Calculated properties

With PBEsol on HSE06 geometries, we obtain for a Mg–Si defect pair (MgHf–SiHf) in baddeleyite-type hafnia (charge -1, spin 1/2, about C1 symmetry, nucleus: Hf with 7 O at 2.06 to 2.24 Å, 3.06 Å from the atom with the most spin) (remark: this charge is never the stable one; the isotropic part lacks core polarization) an isotropic ¹⁷⁷Hf hyperfine coupling a of -8.15 MHz and an axial ¹⁷⁷Hf hyperfine coupling b (A∥ = a + 2b) of -0.36 MHz.